Calculated properties

[PBEsol ΔSCF on r2SCAN+rVV10 geometries] fluorinated m-HfO2(001) with 7.6 bridging F/nm², C atom (in C2H5O; bonded to 2 H, O and C) of reacted Si(OEt)4 (split into C6H15O3Si (on Hf and O) and C2H5O (on Hf)), θ = 0.95 nm⁻² (remark: its lab check passed, but had no case like this; one of several forms of this termination; the surface is metastable, as it has a lower form; other products may be lower): binding energy Eb of the carbon 1s level with respect to the vacuum level of the surface without adsorbates (calibrated to one measured line) = 291.46 eV
[HSE06 ΔSCF on r2SCAN+rVV10 geometries] low-cristobalite SiO2 (101) facet terminated by single silanols at 4.9/nm², C atom (in C7H9MgO3; bonded to H and 2 C; C-C 1.37 to 1.50 Å) of the adsorbed product of the step O-Mg(EtCp)* + O3 → O-Mg(EtCpO3)* (earlier: Mg(EtCp)2 binds at O-H and loses EtCp as EtCpH), θ = 0.61 nm⁻² (remark: its lab check passed, but had no case like this; the product may have lower forms): binding energy Eb of the carbon 1s level with respect to the vacuum level of the surface without adsorbates (calibrated to one measured line) = 289.01 eV
[PBEsol ΔSCF on r2SCAN+rVV10 geometries] bare Cu(100) surface, C atom (bonded to H and 2 C, and to Cu of the surface; one of 3 alike) of intact adsorbed Ru(EtCp)2, θ = 0.99 nm⁻² (remark: its lab check passed, but had no case like this; partly dissociated, with a bond stretched by over 18%): EB(C 1s) (EF = 0, calibrated to one experimental line) = 284.33 eV